RPBE run on (0 1 0) KLiTa₄Te₃ surface (space group Cmcm) (remark: on the K side of (010), nearest to Li and Te) finished: barrier to splitting gaseous H2 in RPBE = 1.75 eV, transition-state energy for splitting H2 in RPBE = 1.75 eV
RPBE run on (1 1 0) CuGa₂Rh surface (space group Cmme) (remark: on (110), nearest to Rh) finished: barrier to splitting gaseous H2 in RPBE = 0.25 eV